Calculated properties

r2SCAN meta-GGA gives magnesium replacing gallium adjacent to a vacancy on the nitrogen sublattice in wurtzite gallium(III) nitride (charge state 0) (remark: the vacancy's electrons may be shared out unevenly) a Bader effective charge of an individual Ga atom at a distance of 2.4 Å from the defect center of 1.16 e, a Ga Bader charge (mean of 2 atoms, 2.5 Å from defect centre) of 1.17 e, a N Bader charge (mean of 3 atoms, 2.5 Å from defect centre) of -1.74 e, a N Bader charge (mean of 5 atoms, 3.3 Å from defect centre) of -1.60 e, a Ga Bader charge (mean of 3 atoms, 4.0 Å from defect centre) of 1.61 e and a N Bader charge (mean of 2 atoms, 4.1 Å from defect centre) of -1.61 e.

HSE06 on r2SCAN geometries predicts that an O atom (bonded to 3 In; 3.03 Å from the defect) at interstitial H (charge -1; as a hydroxyl; nearest metals In at 2.7 Å, In at 2.7 Å, In at 2.7 Å, In at 2.8 Å and In at 2.9 Å) in amorphous In-Ga oxide (In:Ga = 3:1) (remark: such values missed their lab check; a learned potential made the glass; it may ionize in a larger cell; metals trap two of the electrons, and in HSE06 such forms are almost never as stable as charge +1) has an oxygen-17 quadrupolar coupling C_Q of -2.67 MHz.

RPBE//r2SCAN+rVV10 gives the etch step H2O2(g) → OH (on its neighbour Si) + OH (on the site's own Si), with the surface's Si-Si (the named bond) parted, which frees SiF3(OH) (the first reaction of H2O2 near the Si-Si back bond of (*Si)SiF3; once the site has reacted with 2 HF) on Si(111), with one H on each top Si atom (1.15 nm² cell) (remark: r2SCAN+rVV10 missed its lab check on barriers; another bond may react more easily) an E(TS) − E(adsorbed state) of 0.91 eV, a saddle-point energy relative to the separated reactants of 1.00 eV, a backward reaction barrier of 5.96 eV and an overall activation energy, taken as the largest climb from any state to a later one of 1.00 eV.

r2SCAN meta-GGA gives an O atom (bonded to 2 In and 1 Ga; 3.14 Å from the defect) at an O vacancy holding one H (charge +1; as H on metal; the missing O was bonded to 3 In and 1 Zn; nearest metals In at 1.9 Å, In at 2.5 Å, In at 2.5 Å, Zn at 2.6 Å and In at 3.3 Å) in amorphous multicomponent oxide with In, Ga and Zn cations in a mole ratio of 5:1:3 (remark: not checked against measurements; a learned potential made the glass; includes a lasting rearrangement of the glass; without the cell's charged background, about 0.2 eV higher per unit of positive charge; with the core hole its sign may differ) an initial-state oxygen 1s core-electron binding energy minus its mean value in the film without defects of -0.46 eV and an initial-state contribution to the O 1s binding energy shift, referenced to the same atom with no defect present of -0.12 eV.

r2SCAN+rVV10 on rescaled rev-vdW-DF2 geometries predicts that Ge in place of one Ir atom 2.3 Å below the Al/Ir-terminated IrAl(110) surface (remark: the same calculation in rev-vdW-DF2 missed its lab check on pure metals) has an E_sub (Ge replacing Ir, solid Ge and Ir as references) of 2.66 eV and a segregation energy relative to the equivalent site 4.4 Å below the surface (negative if this site is favored) of -0.99 eV.

r2SCAN+rVV10 predicts that the reaction H* + H* → H2(g) (recombinative desorption) at the two atoms of one dimer (Si-H and Si-H) on otherwise clean Si(001)-2×1 in which one As atom sits in the nearest like top site that has no bond to the site (in-plane supercell area 2.36 nm²) has a d(H–H) at the TS (bond formed) of 0.97 Å, a TS bond length of the shorter of the two Si–H bonds that are cleaved of 1.68 Å, a R(Si-H) in the transition-state geometry, longer of the two bonds broken of 2.08 Å and a lower limit of the transition-state imaginary frequency of 863 cm⁻¹.

B2GP-PLYP-D3(BJ)//ωB97X-D3(BJ) gives gaseous Os(OH)⁻ (quintet, anion of: hydroxoosmium) a relative electronic energy of the triplet (quintet = 0) of 0.45 eV.

harmonic transition-state theory on RPBE//rev-vdW-DF2 predicts that the reaction Al(acac)(CH3)2* → Al(acac)(CH3)* + CH3* on Co(0001) (acac: acetylacetonate) (remark: no saddle, as the path falls straight to the products; the reactant is unbound in this method, so this means little) has a log10 of the forward rate constant in s⁻¹ at 200 °C of 11.6, a log10 of the forward rate constant in s⁻¹ at 300 °C of 11.8 and a log10 of the forward rate constant in s⁻¹ at 400 °C of 11.9.

rev-vdW-DF2 with HSE06 band edges predicts that cobalt replacing beryllium in bromellite (beryllia) (each chemical potential set to the energy per atom of the pure element) (remark: not checked against measurements) has an energy of defect formation with the Fermi level at the gap centre of 5.82 eV and a thermodynamically stable charge state at EF = E_VBM + Eg/2 of 0.00 e.

scalar-relativistic CCSD(T) gives an isolated system of one neutral bromine atom and one neutral cesium atom (lowest-lying state found, measured from the free-atom dissociation limit) (remark: not checked against measurements) a V(r = 2.2 Å) of 0.812 eV, a V(r = 2.4 Å) of -1.771 eV and a V(r = 2.6 Å) of -3.112 eV.

PBEsol ΔSCF on HSE06 geometries gives an O atom (bonded to 2 Si at 1.62 to 1.68 Å with an angle of 117°; 3.1 Å from the defect's centre; 0.4 Å into the amorphous SiO2 from the interface) at a Ge dangling bond (backed by two Si and one Ge) (charge 0; spin moment 1 μB; 1.4 Å into the Si0.5Ge0.5 from the interface) in a stack of relaxed Si0.5Ge0.5(001) capped with SiO2 (remark: atoms' shifts narrowly missed their lab check; one small model of the interface; the alloy is an ordered stand-in) an initial-state O 1s CLS vs. the mean line of the defect-free a-SiO2 interior of -0.14 eV and a core-hole screening part of the oxygen 1s XPS peak shift from the mean position inside the defect-free amorphous SiO2 layer of -1.22 eV.

PW6B95-D3(BJ)//ωB97X-D3(BJ) predicts that the gas-phase silylation MoH2Cp2 + SiH4 → MoH(SiH3)Cp2 + H2 (remark: not checked against measurements) has an activation enthalpy at 298 K relative to the separated reactants on the singlet surface of 182.6 kJ mol⁻¹.

r2SCAN+rVV10 predicts that the reaction SiCl4(g) + H* → SiCl3* + HCl(g) (exchange with a surface group; the two bonds swap partners) at a surface Ge atom next to Ge on Si(001) surface with a 2×1 surface unit cell and H termination (in-plane supercell area 2.36 nm²) (remark: not checked against measurements) has a precursor-state adsorption energy before reaction (negative = bound) of -0.28 eV and an energy of the separated products relative to the separated reactants of 0.32 eV.

ωB97M-V//ωB97X-D3(BJ) predicts that the gas-phase dissociative electron attachment e⁻ + InCl2(NEtMe) → InCl(NEtMe) + Cl⁻ (remark: not checked against measurements) has a thermodynamic threshold energy at 0 K of 0.16 eV.

PBE0-D3(BJ)//ωB97X-D3(BJ) gives the gas-phase ion-pair formation e⁻ + GeCl3(acac) → GeCl3⁻ + acac⁺ (rearranged) + e⁻ (acac: acetylacetonato) (remark: not checked against measurements) a thermodynamic threshold energy at 0 K of 7.49 eV.

GGA-PBEsol gives the fcc Cu(111) / fcc Rh(111) junction (the lowest in energy of 3 small samples, listed from the bottom up, matched at 13:12 surface cells, strained by up to 1.1%, each crystal's close-packed rows turned from the last one's by 16°, with about 50% of the atoms exchanged at random between the two interfacial planes) (remark: the same calculation in r2SCAN missed its lab check; the mixing is imposed, and needn't be stable) a work of adhesion of rhodium on copper, including the energy of demixing of 3.17 J/m2.

r2SCAN meta-GGA gives an O vacancy in amorphous In-Zn oxide (In:Zn = 1:2) (mean over O sites bonded to 2 In + 3 Zn) (remark: a learned potential made the glass; not checked against measurements) an energy relative to the average O site, charge +2 of -0.28 eV.

transition-state theory on rev-vdW-DF2//r2SCAN+rVV10 predicts that the reaction C5H7O2* + H2O → Hacac + OH* at a full inhibitor layer of acetylacetone (enol) (bound by Hacac → C5H7O2* + ½ H2; 3.4 per nm²) on bare (100) face of TiN (in-plane cell area 1.78 nm², pressure of the gas 10 Pa) (remark: r2SCAN+rVV10 missed its lab check on layers' densities and losses; no saddle was found) has a log10 of the reaction probability per surface collision at 250 °C of -3.8.

optB88-vdW//rev-vdW-DF2 predicts that SiHCl2(ads) on Cu(111) (remark: the same calculation in rev-vdW-DF2 missed its lab check) has an E_form (ref. HCl(g), SiH4(g), H2(g)) of -2.25 eV.

G0W0 from r2SCAN + r2SCAN relaxation energies gives tantalum replacing aluminum in α-aluminum oxide (R-3c, rhombohedral) (remark: spin-orbit coupling matters here, and is left out; less sure for a partly filled d or f shell; the host's gap may be too narrow; not converged with the cell's size; not checked against measurements) a trap level Et − Ev (+1/+2) of 5.08 eV.

rev-vdW-DF2 predicts that chlorine incorporated substitutionally at one lattice site 4.0 Å into ferromagnetic nickel from its (111) surface (remark: this method missed its lab check on pure metals) has a substitution energy with Cl referenced to HCl(g) − ½ H2(g) and Ni to ferromagnetic bulk Ni of 2.90 eV.

PW6B95-D3(BJ)//ωB97X-D3(BJ) predicts that the gas-phase ligand exchange Ir(MeCp)(cod) + AlH3 → IrH(cod) + AlH2(MeCp) (cod: 1,5-cyclooctadiene) (remark: not checked against measurements; one step's saddle wasn't found in DFT) has a relative enthalpy ΔH of the singlet TS in step 1 of 2 at 298 K (separated reactants as zero) of 17.5 kJ mol⁻¹.

rev-vdW-DF2 predicts that the reaction N(CH3)2* + NH3* → HN(CH3)2* + NH2* on N-terminated ε-TaN(10-11) (remark: not checked against measurements) has a reaction energy relative to isolated adsorbed species, without coadsorbate interactions of -0.35 eV.

r2SCAN meta-GGA predicts that a Ga atom (neighbours O at 1.85, 1.85, 1.86 and 1.87 Å; nearest metal Zn at 2.82 Å; 7.81 Å from the defect) at an O vacancy holding one H (charge 0; as H on metal; the missing O was bonded to 2 Ga and 1 Zn; nearest metals Ga at 1.9 Å, Ga at 2.0 Å, Zn at 2.1 Å, Ga at 2.6 Å and Zn at 3.1 Å) in amorphous gallium zinc oxide with an atomic Ga:Zn ratio of 2:1 (remark: not checked against measurements; a learned potential made the glass; this method's Ga and In couplings were 30 to 70% too small in two measured radicals; the isotropic part lacks core polarization; this form is never the stable one in HSE06) has a Fermi contact term of the ⁶⁹Ga nucleus of 92.7 MHz, a smallest-magnitude principal value of the ⁶⁹Ga hyperfine tensor of 89.2 MHz, an intermediate-magnitude principal value of the ⁶⁹Ga hyperfine tensor of 89.6 MHz and a largest-magnitude principal component of the gallium-69 hyperfine interaction of 99.3 MHz.

RPBE on rescaled rev-vdW-DF2 geometries gives substitutional S at a top-layer Ni site of the Ni-terminated δ-Ni2Si(100) surface (unit cell with b < a < c, S leaves the site during geometry optimization) (remark: the same calculation in rev-vdW-DF2 missed its lab check on pure metals; the clean slab may be magnetic; run without spin, though it may be magnetic; metastable, as the impurity lies lower away from the site) a substitution energy E_sub with μ_S = E(H2S) − E(H2) in the gas phase and μ_Ni from FM bulk Ni of -0.37 eV.

harmonic transition-state theory on r2SCAN+rVV10//rev-vdW-DF2 predicts that the reaction Rh(CH2CHCHCH)* → Rh* + CH2CHCHCH* on Rh(111) (remark: the same calculation in rev-vdW-DF2 missed its lab check on barriers; the slab's lower magnetic state isn't used) has a log10 of the forward rate constant in s⁻¹ at 200 °C of 7.5, a log10 of the forward rate constant in s⁻¹ at 300 °C of 8.5, a log10 of the forward rate constant in s⁻¹ at 400 °C of 9.2 and a log10 of the reverse reaction rate per site in s⁻¹ at unit coverages and 300 °C of 10.9.

CCSD(T)//ωB97X-D3(BJ) gives the gas-phase ion-pair formation e⁻ + SiMe2(OMe) → SiMe(OMe)⁺ + CH3⁻ + e⁻ (remark: not checked against measurements) a thermodynamic threshold energy at 0 K of 10.08 eV.

optB88-vdW//r2SCAN+rVV10 predicts that the reaction [C2H5O]* + MoCl5 → Cl* + [C2H5O]MoCl4 at a full inhibitor layer of ethanol (bound by EtOH + OH* → C2H5O* + H2O; 5.9 per nm²), less one molecule per cell, on amorphous HfO2 with 6.7 OH/nm² (in-plane cell area 1.19 nm²) (remark: not checked against measurements; a structure isn't fully relaxed; from a constrained structure, not a true saddle; one patch of a glass that a learned potential made; the top may be a constrained point on the way into the layer) has a ΔE‡ relative to the separated reactants of -0.34 eV.

G0W0 from r2SCAN + r2SCAN relaxation energies gives copper in an interstitial position in sellaite (magnesium fluoride) (remark: a lower state may be missing; less sure for a partly filled d or f shell; an unsure finite-size correction; the host's gap may be too narrow; not converged with the cell's size; not checked against measurements) a trap level Et − Ev (+1/+2) of 6.14 eV.

r2SCAN+rVV10 gives wurtzite Al0.83Sc0.17N alloyed with Gd at 8.33% of the cation sites (zero stress, one Al36Sc8Gd4N48 special quasirandom structure (SQS)) a calculated density of 3.950 g cm⁻³, an effective polar phonon frequency for E ⊥ c of 603 cm⁻¹ and an effective polar phonon frequency (∥ c) of 505 cm⁻¹.

r2SCAN meta-GGA predicts that a Ga atom (bonded to 4 O; 2.67 Å from the defect) at an O vacancy (charge +2; the missing O was bonded to 1 Ga and 2 Zn; nearest metals Zn at 2.2 Å, Zn at 2.4 Å, Ga at 2.5 Å, Ga at 2.7 Å and Ga at 2.7 Å) in InGaZnO4 quenched into the amorphous state at 270 K ps⁻¹ (remark: such values missed their lab check; a learned potential made the glass; includes a lasting rearrangement of the glass) has a C_Q(⁷¹Ga) of -23.0 MHz and a η (EFG) of 0.73.

RPBE//rev-vdW-DF2 gives Hf(HI)(NH)I3* formation from Hf(NH2)I4* on Hf/N-terminated HfN(100) (remark: this method puts whole depositions too far uphill; the program warned about an electronic state) a reaction energy relative to isolated adsorbed species, without coadsorbate interactions of 1.39 eV.